Simulation summary

At the r2SCAN+rVV10 level, a surface Cu atom (bonded to 9 Cu, and to S of the adsorbate; 0.1 Å above the adsorbate-free surface's top heavy atom; one of 2 alike) beside intact adsorbed Me2S2 on clean (111) surface of copper (coverage 1.14 per nm²) (remark: at best metastable, as a reacted form is lower) shows a shortest Cu–Cu bond of 2.50 angstrom, a longest Cu–Cu bond of 2.61 angstrom and a distance from surface Cu to the bonded S atom of the adsorbate of 2.31 angstrom.